Simulation summary

## ordered W0.5Mo0.5N (P-3m1)
PBE results
atomic volume: 10 Å3/atom

## CoDy2RhZn2 (Pnma)
PBE results
atomic volume: 18 Å3/atom

## ordered Hf0.6Zr0.4S2 (C2/m), +1% uniaxial strain parallel to [010]
PET-OMat-S+D3(BJ) (machine-learned potential) results
atomic volume: 22 Å3/atom

## Si6TiWZr (P2), -0.75% (001) biaxial strain
r2SCAN results
atomic volume: 14 Å3/atom

## CNNbZr (P4/mmm)
PBE results
atomic volume: 12 Å3/atom

## O6PtSr2Te (I4/m), +0.75% (100) biaxial strain
SevenNet-l3i5 (machine-learned potential) results
atomic volume: 14 Å3/atom

## Li3O5RuV (P-1)
PBE+U results
atomic volume: 9 Å3/atom

## BaZrGe2O7 (Imma)
SevenNet-l3i5+D3(BJ) (machine-learned potential) results
atomic volume: 12 Å3/atom

## La3N3O4Ti2 (I-4m2), -4.5% (001) biaxial strain
PBEsol results
atomic volume: 12 Å3/atom

## CMoTi (P3m1)
PET-OMat-S (machine-learned potential) results
atomic volume: 13 Å3/atom

## CN4Si2 (Aea2), -1% (001) biaxial strain
PBE results
atomic volume: 13 Å3/atom

## Hf4O15Pb5Zr (Cmm2), +1% (001) biaxial strain
PBE results
atomic volume: 15 Å3/atom

## C2SiTa (P3m1)
PBEsol results
atomic volume: 12 Å3/atom

## NbO8Ti3 (Immm), -1.5% (001) biaxial strain
PET-OMat-S (machine-learned potential) results
atomic volume: 11 Å3/atom

## CoCu2Ti (P4mm)
PBEsol results
atomic volume: 12 Å3/atom

## O6Si2Sn (C2/c), -1% (100) biaxial strain
SevenNet-0 (machine-learned potential) results
atomic volume: 12 Å3/atom